r2SCAN+rVV10 predicts that interstitial Se in BiIn4Te3 (I4/mmm) (remark: with the framework broken) has a Se–host binding energy for a single guest atom of -0.58 eV.
r2SCAN+rVV10 predicts that the Se_i defect in Hg3BeTe4 (P-43m) has a Se–host binding energy for a single guest atom of -0.76 eV, a V(host + one Se atom) − V(host) of 23.3 Å³ and a Se-induced change in net cell magnetic moment (one atom added) of 0.00 μ_B.
r2SCAN predicts that interstitial Se in Hf4TiN5 (R-3m) (remark: with the framework broken) has a Se–host binding energy for a single guest atom of -6.51 eV.
r2SCAN predicts that the Se_i defect in MnCo10B3 (Fm-3m) has a Se–host binding energy for a single guest atom of -0.72 eV, a V(host + one Se atom) − V(host) of 8.5 Å³ and a Se-induced change in net cell magnetic moment (one atom added) of -1.5 μ_B.
r2SCAN gives the Se_i defect in AlZr4N3 (P6_3/mmc) (remark: with the framework broken) a Se–host binding energy for a single guest atom of -0.48 eV.
r2SCAN gives the Se_i defect in Gd3Y13O24 (P1) a Se–host binding energy for a single guest atom of -3.76 eV, a V(host + one Se atom) − V(host) of 22.7 Å³ and a Se-induced change in net cell magnetic moment (one atom added) of 0.00 μ_B.
r2SCAN predicts that the Se_i defect in Ni5Si3 (P6_3/mcm) has a Se–host binding energy for a single guest atom of -2.10 eV, a V(host + one Se atom) − V(host) of 19.5 Å³ and a Se-induced change in net cell magnetic moment (one atom added) of 0.00 μ_B.
r2SCAN predicts that the Se_i defect in orthorhombic Ni4B3 (remark: with one B atom pushed out of its site, with the framework broken) has a Se–host binding energy for a single guest atom of -3.84 eV.
r2SCAN predicts that interstitial Se in CoGaSn (F-43m) (remark: with one Ga atom pushed out of its site, with the framework broken) has a Se–host binding energy for a single guest atom of -1.49 eV.
r2SCAN+rVV10 predicts that interstitial Se in Cd3Zn2TeSe4 (Imm2) has a Se–host binding energy for a single guest atom of -1.23 eV, a V(host + one Se atom) − V(host) of 20.1 Å³ and a Se-induced change in net cell magnetic moment (one atom added) of 0.00 μ_B.
r2SCAN+U gives interstitial Se in Ba2FeUO6 (Fm-3m) (remark: with one O atom pushed out of its site) a Se–host binding energy for a single guest atom of -4.58 eV and a V(host + one Se atom) − V(host) of 29.8 Å³.
r2SCAN predicts that the Se_i defect in SrGd2O4 (Pnma) has a Se–host binding energy for a single guest atom of -3.46 eV, a V(host + one Se atom) − V(host) of 36.6 Å³ and a Se-induced change in net cell magnetic moment (one atom added) of 0.00 μ_B.
r2SCAN+rVV10 gives interstitial Se in Hg2Cd2ZnTe5 (I-4m2) a Se–host binding energy for a single guest atom of -0.88 eV, a V(host + one Se atom) − V(host) of 21.4 Å³ and a Se-induced change in net cell magnetic moment (one atom added) of 0.00 μ_B.
r2SCAN predicts that the Se_i defect in C49-TiSi2 (remark: with the framework broken) has a Se–host binding energy for a single guest atom of -5.84 eV.
r2SCAN+rVV10 predicts that the Se_i defect in ordered Hg0.5Cd0.5Te (P-4m2) has a Se–host binding energy for a single guest atom of -0.97 eV, a V(host + one Se atom) − V(host) of 11.3 Å³ and a Se-induced change in net cell magnetic moment (one atom added) of 0.00 μ_B.
r2SCAN gives the Se_i defect in Sc4C3 (I-43d) a Se–host binding energy for a single guest atom of -2.91 eV, a V(host + one Se atom) − V(host) of 36.5 Å³ and a Se-induced change in net cell magnetic moment (one atom added) of 0.00 μ_B.
r2SCAN predicts that interstitial Se in Y2Zr2N3 (C2/m) has a Se–host binding energy for a single guest atom of 1.09 eV, a V(host + one Se atom) − V(host) of 14.0 Å³ and a Se-induced change in net cell magnetic moment (one atom added) of 0.00 μ_B.
r2SCAN predicts that the Se_i defect in rock salt InAs (Fm-3m) (remark: with one As atom pushed out of its site, with the framework broken) has a Se–host binding energy for a single guest atom of 0.43 eV.